{"formula": "AgAuAl2O4", "sg": "P-6m2, No. 187", "case": "uniaxially strained by +2% along [0001]", "xc": "PBEsol", "energy relative to the unstrained structure [meV per atom]": 5.917, "uniaxial stress σ (positive in tension) [GPa]": 8.715}
{"formula": "Na3TeF", "sg": "Pm-3m, No. 221", "case": "uniaxially strained by +1.2% along [111]", "xc": "PBEsol", "energy relative to the unstrained structure [meV per atom]": 0.466, "uniaxial stress σ (positive in tension) [GPa]": 0.610}
{"formula": "Pt2Si", "sg": "I4/mmm", "case": "-2.4% biaxial strain in the (100) plane", "xc": "PET-OMAD-S (machine-learned potential)", "remark": "doubtful", "energy relative to the unstrained structure [meV per atom]": 14.66, "average in-plane stress (σ_xx + σ_yy)/2 (tensile > 0) [GPa]": -6.964}
{"formula": "Al2CO (aluminum monoxycarbide)", "sg": "P-4m2, No. 115", "case": "+2% equibiaxial strain in (001), other strain components zero", "xc": "PET-OMAD-S (machine-learned potential)", "energy relative to the unstrained structure [meV per atom]": 10.50, "average in-plane stress (σ_xx + σ_yy)/2 (tensile > 0) [GPa]": 7.278}
{"formula": "In4GaSb5", "sg": "Imm2", "case": "+2.4% biaxial strain in the (001) plane, other dimensions held", "xc": "PET-OMAD-S (machine-learned potential)", "energy relative to the unstrained structure [meV per atom]": 10.79, "average in-plane stress (σ_xx + σ_yy)/2 (tensile > 0) [GPa]": 2.089}
{"formula": "Cu2ZnSiSSe3", "sg": "Cm", "case": "+1.6% biaxial strain in the (001) plane", "xc": "WC", "energy relative to the unstrained structure [meV per atom]": 2.590, "average in-plane stress (σ_xx + σ_yy)/2 (tensile > 0) [GPa]": 1.323}
{"formula": "ScZrCoZn", "sg": "P4mm, No. 99", "case": "+1.5% shear, axes [001] and [100]", "xc": "PET-OMat-S (machine-learned potential)", "energy relative to the unstrained structure [meV per atom]": 0.481, "σ_shear [GPa]": 0.588}
{"formula": "delafossite copper indium oxide", "sg": "R-3m, No. 166", "case": "+3.6% shear, axes [11-20] and [1-100]", "xc": "LDA", "energy relative to the unstrained structure [meV per atom]": 2.823, "σ_shear [GPa]": 1.868}
{"formula": "CaO2 (calcium peroxide)", "sg": "C2/c, No. 15", "case": "under biaxial strain of -3% in the (001) plane", "xc": "PBEsol", "energy relative to the unstrained structure [meV per atom]": 15.14, "average in-plane stress (σ_xx + σ_yy)/2 (tensile > 0) [GPa]": -6.545}
{"formula": "zinc blende indium phosphide", "sg": "F-43m, No. 216", "case": "under biaxial strain of -1.5% in the (110) plane", "xc": "PET-MAD-S 1.6 (machine-learned potential)", "energy relative to the unstrained structure [meV per atom]": 4.472, "average in-plane stress (σ_xx + σ_yy)/2 (tensile > 0) [GPa]": -1.881}
{"formula": "AgCuCdSiTe4", "sg": "I-4, No. 82", "case": "+2% equibiaxial strain in (110), other strain components zero", "xc": "SevenNet-l3i5 (machine-learned potential)", "energy relative to the unstrained structure [meV per atom]": 6.547, "average in-plane stress (σ_xx + σ_yy)/2 (tensile > 0) [GPa]": 1.658}
{"formula": "Ag4SnSb", "sg": "P4/mmm", "case": "+1.5% biaxial strain in the (110) plane", "xc": "HSE06", "remark": "doubtful: the k-mesh, or the interpolation on it, may be too coarse", "energy relative to the unstrained structure [meV per atom]": 0.099, "average in-plane stress (σ_xx + σ_yy)/2 (tensile > 0) [GPa]": -0.031}